First-principles data

Task: estimate the r²SCAN result for Li7AlNb2O10 (space group P2/c).
Answer: cell volume per atom 9.1 Å³ per atom

Task: estimate the r²SCAN result for Tl7Pb15Bi5O (10-11) (space group R3m) (remark: on the O side of (10−11), O next to Pb, H to O).
Answer: kinetic barrier to dissociation of surface-bound H2O with the r2SCAN meta-GGA 0.25 eV, transition-state energy ETS for dissociative adsorption of H2O (r²SCAN) -0.1 eV and dissociative chemisorption energy of H2O with fragments on neighbouring sites at the r²SCAN level -0.29 eV

Task: estimate the r²SCAN result for KSc2TiO4 (space group R-3m) (spin-restricted).
Answer: enthalpy of formation -2.91 eV atom⁻¹

Q: What does r²SCAN give for CaNb2O4 (space group Cmcm)?
A: The crystallographic density Dx is 5.77 g/cm³, the signed distance to the hull of all other phases (positive above) is 249 meV atom⁻¹, the cohesive energy is 6.44 eV atom⁻¹ and the DOS at the Fermi level is 0.30 per eV per atom.

Task: estimate the r²SCAN result for Ir15In3Sn4B8 (space group P-62m).
Answer: crystallographic density Dx 14.31 g/cm³, signed distance to the hull of all other phases (positive above) 24 meV atom⁻¹, cohesive energy 6.13 eV atom⁻¹ and DOS at the Fermi level 0.30 per eV per atom

Task: estimate the r²SCAN result for Ni6OsZn (space group Fm-3m).
Answer: net magnetization 0.41 μB/atom

Task: estimate the r²SCAN result for Sr6In2NF (101) (space group I4/mmm).
Answer: vacuum work function 2.98 eV

Q: What does r²SCAN give for Zr19TiSb12N3Te (space group P312)?
A: The net magnetization is 0.00 μB/atom.

Q: What does r2SCAN+U give for Cu2NiO4 (space group C2/c)?
A: The net magnetization is 0.00 μB/atom.

Task: estimate the phonons alone in r2SCAN, at 300 K result for YAlGeTe (space group P-3m1).
Answer: electronic mean free path ℓ at T = 300 K calculated with r²SCAN 6.4 nm

Q: What does r²SCAN give for La6Ce3N10 (space group R-3m)?
A: The enthalpy of formation is -1.54 eV atom⁻¹.

Q: What does r²SCAN give for Zr15Ni16Sn14Sb2 (space group Fmm2)?
A: The shear modulus G is 62 GPa and the E is 161 GPa.